* UCuCl5 [C2/c]: r²SCAN+U calculated E_gap 0.98 eV
* Co3Sc [P6_3/mmc]: HSE06 calculated E_gap 0.00 eV